COOH(ads) → CO$_{2}$(ads) + H(ads) on Si-terminated C54-phase TiSi$_{2}$(111)
functional: harmonic transition-state theory on rev-vdW-DF2
remark: this method missed its lab check on barriers
log10 of the forward rate constant in s⁻¹ (200 °C): 6.3
log10 of the forward rate constant in s⁻¹ (300 °C): 7.5
log10 of the forward rate constant in s⁻¹ (400 °C): 8.4
log10 of the backward rate constant in s⁻¹ (300 °C, per site at unit coverages): 2.4

Cl-transfer step from adsorbed MoO$_{2}$Cl$_{2}$ to the Mo(111) surface, MoO$_{2}$Cl$_{2}$* → MoO$_{2}$Cl* + Cl*
functional: harmonic transition-state theory on RPBE//rev-vdW-DF2
remark: the barrier may be too low, as DFT didn't follow the whole path; it probably has a faster way to split
log10 of the forward rate constant in s⁻¹ (200 °C): 13.0
log10 of the forward rate constant in s⁻¹ (300 °C): 13.1
log10 of the forward rate constant in s⁻¹ (400 °C): 13.1
log10 of the backward rate constant in s⁻¹ (300 °C, per site at unit coverages): 5.9
log10 of the reaction probability per collision from the gas (300 °C): 0.0

reaction Al(N(CH3)2)(EtCp)* → Al(EtCp)* + N(CH3)2* on Al/Co-terminated CoAl(110)
functional: harmonic transition-state theory on RPBE//rev-vdW-DF2
log10 of the forward rate constant in s⁻¹ (200 °C): 6.3
log10 of the forward rate constant in s⁻¹ (300 °C): 7.5
log10 of the forward rate constant in s⁻¹ (400 °C): 8.4
log10 of the backward rate constant in s⁻¹ (300 °C, per site at unit coverages): 5.1

the reaction Al(C2H5)F2* → AlF2* + C2H5* on Al-terminated Al3Ta(110)
functional: harmonic transition-state theory on rev-vdW-DF2
remark: this method missed its lab check on barriers
log10 of the forward rate constant in s⁻¹ (200 °C): 3.6
log10 of the forward rate constant in s⁻¹ (300 °C): 5.2
log10 of the forward rate constant in s⁻¹ (400 °C): 6.4
log10 of the backward rate constant in s⁻¹ (300 °C, per site at unit coverages): 11.2
log10 of the reaction probability per collision from the gas (300 °C): 0.0

CNH* dissociation to CN* + H* on the Al$_{3}$Sc(111) surface exposing both Al and Sc
functional: harmonic transition-state theory on RPBE//rev-vdW-DF2
log10 of the forward rate constant in s⁻¹ (200 °C): 8.1
log10 of the forward rate constant in s⁻¹ (300 °C): 9.2
log10 of the forward rate constant in s⁻¹ (400 °C): 9.9

reaction H2* → 2 H* on Ru(0001) precovered with 1.9 PhEt per nm², 1.59 nm² cell, PhEt: ethylbenzene
functional: harmonic transition-state theory on RPBE//rev-vdW-DF2
remark: an adsorbed state may be short-lived
log10 of the forward rate constant in s⁻¹ (200 °C): 10.6
log10 of the forward rate constant in s⁻¹ (300 °C): 11.0
log10 of the forward rate constant in s⁻¹ (400 °C): 11.3

elementary step CCCHCH(O)O* + * → CHCC* + HCOO* on W(110)
functional: harmonic transition-state theory on RPBE//rev-vdW-DF2
log10 of the forward rate constant in s⁻¹ (200 °C): 3.3
log10 of the forward rate constant in s⁻¹ (300 °C): 5.2
log10 of the forward rate constant in s⁻¹ (400 °C): 6.6
log10 of the backward rate constant in s⁻¹ (300 °C, per site at unit coverages): 5.1

the reaction Ru(Me-amd)(CO)2* → Ru(Me-amd)(CO)* + CO* on Ru/Si-terminated CsCl-type RuSi(110), Me-amd: N,N'-dimethylacetamidinate
functional: harmonic transition-state theory on r2SCAN+rVV10//rev-vdW-DF2
remark: the same calculation in rev-vdW-DF2 missed its lab check on barriers
log10 of the forward rate constant in s⁻¹ (200 °C): 5.2
log10 of the forward rate constant in s⁻¹ (300 °C): 6.9
log10 of the forward rate constant in s⁻¹ (400 °C): 8.0
log10 of the backward rate constant in s⁻¹ (300 °C, per site at unit coverages): 4.6

reaction (Cp)* → cyclo[CCHCHCHCH]* + H* on Rh(111) precovered with 3.0 I per nm², surface cell area 1.01 nm²
functional: harmonic transition-state theory on optB88-vdW//rev-vdW-DF2
remark: the same calculation in rev-vdW-DF2 missed its lab check on clean surfaces' barriers
log10 of the forward rate constant in s⁻¹ (200 °C): 1.3
log10 of the forward rate constant in s⁻¹ (300 °C): 3.4
log10 of the forward rate constant in s⁻¹ (400 °C): 4.9
log10 of the backward rate constant in s⁻¹ (300 °C, per site at unit coverages): 8.9

reaction TiCpCl3* → Ti(cyclo[CCHCHCHCH])Cl3* + H* on Al-terminated γ-TiAl(110)
functional: harmonic transition-state theory on RPBE//rev-vdW-DF2
remark: may include the slab's own magnetism
log10 of the forward rate constant in s⁻¹ (200 °C): -4.1
log10 of the forward rate constant in s⁻¹ (300 °C): -1.3
log10 of the forward rate constant in s⁻¹ (400 °C): 0.8
log10 of the backward rate constant in s⁻¹ (300 °C, per site at unit coverages): -0.9
log10 of the reaction probability per collision from the gas (300 °C): -16.6

surface decomposition of CH$_{3}$CHCH$_{2}$* to CH$_{3}$CCH$_{2}$* + H* on the Al termination of RuAl(100)
functional: harmonic transition-state theory on optB88-vdW//rev-vdW-DF2
remark: the same calculation in rev-vdW-DF2 missed its lab check on barriers
log10 of the forward rate constant in s⁻¹ (200 °C): 2.0
log10 of the forward rate constant in s⁻¹ (300 °C): 3.8
log10 of the forward rate constant in s⁻¹ (400 °C): 5.2
log10 of the backward rate constant in s⁻¹ (300 °C, per site at unit coverages): 5.8
log10 of the reaction probability per collision from the gas (300 °C): -5.2

reaction Al(iPr-amd)Cl2* → Al(iPr-amd)Cl* + Cl* on Al/Ni-terminated NiAl(110), iPr-amd: N,N'-diisopropylacetamidinate
functional: harmonic transition-state theory on optB88-vdW//rev-vdW-DF2
remark: the same calculation in rev-vdW-DF2 missed its lab check on barriers
log10 of the forward rate constant in s⁻¹ (200 °C): 11.8
log10 of the forward rate constant in s⁻¹ (300 °C): 12.0
log10 of the forward rate constant in s⁻¹ (400 °C): 12.2
log10 of the backward rate constant in s⁻¹ (300 °C, per site at unit coverages): 10.8
log10 of the reaction probability per collision from the gas (300 °C): 0.0

AlH$_{2}$(CH$_{3}$)* dissociation into AlH$_{2}$* and CH$_{3}$* on the Al/Ir-terminated IrAl(110) surface
functional: harmonic transition-state theory on RPBE//rev-vdW-DF2
remark: a bond is so stretched that an adsorbate may be little more than its pieces; the barrier may be far too high, as the path may not begin at the reactant's lowest pose
log10 of the forward rate constant in s⁻¹ (200 °C): -5.6
log10 of the forward rate constant in s⁻¹ (300 °C): -2.6
log10 of the forward rate constant in s⁻¹ (400 °C): -0.5
log10 of the backward rate constant in s⁻¹ (300 °C, per site at unit coverages): 5.1

cyclo[C(CH$_{2}$CH$_{3}$)(SiH$_{3}$)CHCHCHCH]* dissociation to (EtCp)* and SiH$_{3}$* over Si-terminated IrSi(011) (indexed with b < a < c)
functional: harmonic transition-state theory on RPBE//rev-vdW-DF2
remark: a much lower path may exist; it probably has a faster way to split; further bonds break past the saddle
log10 of the forward rate constant in s⁻¹ (200 °C): 7.7
log10 of the forward rate constant in s⁻¹ (300 °C): 9.0
log10 of the forward rate constant in s⁻¹ (400 °C): 9.8
log10 of the backward rate constant in s⁻¹ (300 °C, per site at unit coverages): -2.3
log10 of the reaction probability per collision from the gas (300 °C): -9.5

the reaction Pt(CH2CHCH2)* → Pt* + CH2CHCH2* on Si-terminated PtSi(011) (axes b < a < c)
functional: harmonic transition-state theory on RPBE//rev-vdW-DF2
log10 of the forward rate constant in s⁻¹ (200 °C): 6.9
log10 of the forward rate constant in s⁻¹ (300 °C): 7.9
log10 of the forward rate constant in s⁻¹ (400 °C): 8.5
log10 of the backward rate constant in s⁻¹ (300 °C, per site at unit coverages): 12.0

reaction Si2Cl6* → 2 SiCl3* on Ni/Si-terminated NiSi(111) precovered with 2.6 Si per nm², surface cell area 1.16 nm²
functional: harmonic transition-state theory on rev-vdW-DF2
remark: this method missed its lab check on clean surfaces' barriers; only an estimate, as no saddle converged; may be too fast, as any rise to the separated fragments isn't counted
log10 of the forward rate constant in s⁻¹ (200 °C): 1.2
log10 of the forward rate constant in s⁻¹ (300 °C): 3.4
log10 of the forward rate constant in s⁻¹ (400 °C): 4.8
log10 of the reaction probability per collision from the gas (300 °C): -9.3